First-principles data

compound & space group & system & method & remark & equilibrium activation energy for diffusion by the V vacancy mechanism, relative to its most stable site (V-rich limit) [eV] & equilibrium activation energy Q for diffusion via V vacancies in the N-rich limit, measured from its lowest-energy site [eV] \\
\hline
hexagonal VN & P$\bar{6}$m2 & Rh solute, element-rich limits at μ$_{i}$ = μ$_{i}$(pure element) or where a vacancy formation energy reaches zero, other compounds neglected & RPBE on r²SCAN geometries & the same calculation in r2SCAN missed its lab check & 6.15 & 4.20 \\
trigonal V$_{2}$N & P$\bar{3}$1m & Pt solute, element-rich limits at μ$_{i}$ = μ$_{i}$(pure element) or where a vacancy formation energy reaches zero, other compounds neglected & DFT (r2SCAN) & this method missed its lab check & 4.90 & 3.17 \\